DFT results

| formula | symmetry | case | method | remark | eQV_zz/h for ³⁵Cl [MHz] |
|---|---|---|---|---|---|
| monoclinic zirconium oxide | P2_1/c | complex formed by a Sr-for-Zr substitution and a Cl-for-O substitution, charge -2, spin 1/2, on the O site with 3 Zr at a mean 2.09 Å, about C1 symmetry, nucleus: Cl with 2 Zr at 2.45 to 2.49 Å, 2 O at 2.60 to 2.68 Å and 1 Sr at 2.74 Å, part of the defect, 2.49 Å from the atom with the most spin | DD-PBE0 on HSE06 geometries | the sign means little, as η is near 1 | -13.3 |